DFT results

Q: What does r2SCAN + defect scattering theory give for one extra Zn atom in CoSi2 (cobalt disilicide) [Fm-3m, #225] (having replaced one Co by kick-out, that Co pushed off its site) (remark: not checked against measurements; less reliable, as a host atom has left its site)?
A: The specific residual resistivity (dilute limit) is 13.1 μΩ cm per at.%.

Task: estimate the PBEsol + defect scattering theory result for interstitial H next to a vacancy of Nb in NbSi2 [P6222] (remark: not checked against measurements).
Answer: average residual resistivity per at.% over crystal directions, dilute limit 69.6 μΩ cm per at.%

Task: estimate the r2SCAN + defect scattering theory result for the N_i–V_Al center in Al3Hf [I4/mmm, #139] (vacancy on the 4d Al site, in a hole beside the vacant site, D022 structure) (remark: not checked against measurements).
Answer: average residual resistivity per at.% over crystal directions, dilute limit 25.9 μΩ cm per at.%, a-axis residual resistivity per atomic percent in the dilute limit 26.3 μΩ cm per at.% and residual resistivity increase per at.% of defects along [001], dilute limit 25.2 μΩ cm per at.%

Q: What does LAK + defect scattering theory give for the F_i–V_Al center in CuAl2 (copper dialuminide) [I4/mcm, #140] (remark: not checked against measurements)?
A: The average residual resistivity per at.% over crystal directions, dilute limit is 12.4 μΩ cm per at.%.